r²SCAN ΔSCF on r²SCAN+rVV10 geometries predicts that a surface Ge atom (bonded to H and 2 Ge, and to Ga of the adsorbate; 0.2 Å above the adsorbate-free surface's top heavy atom) beside reacted GaMe3 (split into C2H6Ga (on Ge) and CH3 (on Ge)) on Ge(100)-(2×1):H with H–Ge–Ge–H dimers (adsorbed at a surface density of 0.78 × 10¹⁴ per cm²) (remark: its lab check passed, but had no case like this; a 3p hole stands in for the 3d one; other products may be lower) has a Ge 3d5/2 BE (vs. E_vac of the adsorbate-free surface, one-point calibration to experiment) of 33.62 eV, a Ge 3d5/2 BE shift from the substrate signal of -0.03 eV, an initial-state component of the Ge 3d5/2 binding energy shift with respect to the substrate line of -0.31 eV and a relaxation contribution to the Ge 3d5/2 chemical shift with respect to the substrate peak of 0.28 eV.
HSE06 ΔSCF on r²SCAN+rVV10 geometries gives a surface Ge atom (bonded to H, Si and Ge, and to Si of the adsorbate; 1.5 Å below the adsorbate-free surface's top heavy atom) beside reacted SiH2I2 (split into H2ISi (on Ge) and I (on Si)) on Si0.5Ge0.5(100) surface with OH bound to the Si atom and H to the Ge atom of each dimer, on alternating sides of the row (adsorbed at a surface density of 0.82 × 10¹⁴ per cm²) (remark: its lab check passed, but had no case like this; one random arrangement of the alloy; a 3p hole stands in for the 3d one; other products may be lower) a Ge 3d5/2 BE (vs. E_vac of the adsorbate-free surface, one-point calibration to experiment) of 33.71 eV and a Ge 3d5/2 BE shift from the substrate signal of 0.29 eV.
PBEsol ΔSCF on r²SCAN+rVV10 geometries predicts that a Ge atom (bonded to 4 Co of the surface) of reacted GeCl4 (split into Ge (on Co) and 4 × Cl (on Co)) on bare (0001)-oriented cobalt surface (adsorbed at a surface density of 1.19 × 10¹⁴ per cm²) (remark: its lab check passed, but had no case like this; a 3p hole stands in for the 3d one; other products may be lower) has an EB(Ge 3d5/2) (EF = 0, calibrated to one experimental line) of 28.67 eV.
RPBE ΔSCF on r²SCAN+rVV10 geometries predicts that a Ge atom (bonded to 2 Si of the surface) of reacted GeCl4 (split into Ge (on Si) and 4 × Cl (on Ti)) on clean C54 TiSi2(001) surface (adsorbed at a surface density of 0.64 × 10¹⁴ per cm²) (remark: its lab check passed, but had no case like this; the thin slab distorts; the surface is metastable, as it has a lower form; a 3p hole stands in for the 3d one; other products may be lower) has an EB(Ge 3d5/2) (EF = 0, calibrated to one experimental line) of 29.11 eV.
PBEsol ΔSCF on r²SCAN+rVV10 geometries gives a Ge atom (bonded to 2 Cl, and to 3 Cu of the surface) of intact adsorbed GeCl2 on bare (111)-oriented copper surface (adsorbed at a surface density of 1.14 × 10¹⁴ per cm²) (remark: its lab check passed, but had no case like this; a 3p hole stands in for the 3d one; at best metastable, as a reacted form is lower) an EB(Ge 3d5/2) (EF = 0, calibrated to one experimental line) of 29.81 eV.